DFT results

Compound  Symmetry  Theory  Polycrystalline longitudinal elastic wave velocity v_l [km/s]  Shear sound speed (polycrystalline) [km/s]  Debye temperature (elastic) [K]
intermetallic LiIrIn2  No. 225  PET-MAD-S 1.6 (machine-learned potential)  3.961  2.013  261.3